r²SCAN predicts that rhombohedral HgCd$_4$O$_5$ (R$\bar{3}$m) has a net magnetic moment μ of 0.00 μ_B/atom.

r²SCAN predicts that perovskite Sc$_3$AlN has a net magnetic moment μ of 0.00 μ_B/atom.

r2SCAN+rVV10 gives Y6BiSe4 (Cmcm) a net magnetic moment μ of 0.00 μ_B/atom.

r²SCAN predicts that AgZn7Hf8F48 (P-1) (remark: the magnetic order is undecided) has a net magnetic moment μ of 0.02 μ_B/atom.

HSE06 gives chalcopyrite CdSnP$_2$ a net magnetic moment μ of 0.00 μ_B/atom.

HSEsol gives CuMg2GaS4 (I-42m) a net magnetic moment μ of 0.00 μ_B/atom.

r2SCAN+rVV10 predicts that Bi2TeO6 (Cmce) has a net magnetic moment μ of 0.00 μ_B/atom.

PBE0 predicts that tetragonal Li$_2$ZnF$_4$ (P4$_1$22) has a net magnetic moment μ of 0.00 μ_B/atom.

r2SCAN+rVV10 predicts that triclinic ReZn$_{15}$Sn$_{16}$Sb$_{16}$P$_{16}$ (P1) (remark: the magnetic order is undecided) has a net magnetic moment μ of 0.00 μ_B/atom.

r²SCAN gives monoclinic CuGeSiP$_3$ (Cm) a net magnetic moment μ of 0.00 μ_B/atom.

PBEsol predicts that Nb18CrGa11 (C2) has a net magnetic moment μ of 0.00 μ_B/atom.

PBE0 predicts that monoclinic CaTi$_2$F$_{10}$ (P2$_1$/m) has a net magnetic moment μ of 0.00 μ_B/atom.

r2SCAN+U predicts that monoclinic CrP$_3$O$_9$ (P2$_1$/c) (remark: the magnetic order is undecided) has a net magnetic moment μ of 0.00 μ_B/atom.

r²SCAN predicts that Fe5Al (C2/m) has a net magnetic moment μ of 2.10 μ_B/atom.

r²SCAN predicts that cubic NaB$_6$ (Pm$\bar{3}$m) has a net magnetic moment μ of 0.00 μ_B/atom.

HSE06 gives zircon-type LuVO$_4$ (I4$_1$/amd) a net magnetic moment μ of 0.00 μ_B/atom.

HSE06 predicts that tetragonal Ca$_4$Sb$_2$Te (I$\bar{4}$2d) has a net magnetic moment μ of 0.00 μ_B/atom.

r²SCAN gives YCd2Sn (P4/mmm) a net magnetic moment μ of 0.00 μ_B/atom.

r²SCAN gives triclinic FeAl$_{24}$B$_7$N$_{32}$ (P1) (remark: the magnetic order is undecided) a net magnetic moment μ of 0.08 μ_B/atom.

r2SCAN+rVV10 predicts that cubic ScNbRu$_2$ (Fm$\bar{3}$m) has a net magnetic moment μ of 0.00 μ_B/atom.

r²SCAN predicts that monoclinic Cr$_2$VTe$_4$ (C2/m) has a net magnetic moment μ of 1.29 μ_B/atom.

r2SCAN+rVV10 predicts that orthorhombic Cu$_8$Cd$_3$ZrSn$_4$Te$_8$Se$_8$ (Imm2) has a net magnetic moment μ of 0.00 μ_B/atom.

r²SCAN predicts that hexagonal Zr$_2$GeN (P6$_3$/mmc) has a net magnetic moment μ of 0.00 μ_B/atom.

r²SCAN gives orthorhombic Ti$_2$Ga$_3$Al (Cmmm) a net magnetic moment μ of 0.00 μ_B/atom.